Q: What does PBEsol ΔSCF on r2SCAN geometries give for Ge on Si's site next to interstitial O in diamond cubic Si (Fd-3m) (charge 0, atom: O with 2 Si at 1.61 Å, part of the defect) (remark: such values missed their lab check; one k-point can split like atoms by about 0.3 eV)?
A: The core-level O 1s binding-energy shift (relative to interstitial O at charge 0) is 0.02 eV.

Q: What does RPBE//rev-vdW-DF2 give for cleavage of iodine from surface-bound MoOI4, with MoOI3 and I both staying adsorbed, on Mo3Si(110) terminated by silicon (remark: this method puts whole depositions too far uphill)?
A: The reaction energy (each species adsorbed separately) is -0.79 eV.